Simulation summary

Calculations on the etch step (*Si)3SiCl + H2O(g) → (*Si)2SiCl(OH) + *SiH (H2O breaking the Si-Si back bond) on hydrogen-terminated silicon (111) with one Si-H bond per top-layer atom (1.15 nm² cell) with r²SCAN+rVV10 yield a zero-point correction to the activation barrier (from the adsorbed state) of -0.10 eV, a zero-point correction to the transition-state energy (relative to the separated reactants) of -0.07 eV, a zero-point correction to the adsorption energy before reaction of 0.03 eV and a zero-point correction to the reaction energy (from the separated reactants to the product) of 0.03 eV.